When Sn2CdPb2SeTe4 (No. 38) is calculated with mBEEF (remark: doubtful: it includes the strain energy of another functional's geometry), the Sn2Pb3SeTe4–Sn2Cd3SeTe4 mixing energy (I4/mmm endmembers as reference) is 1.235 meV per atom.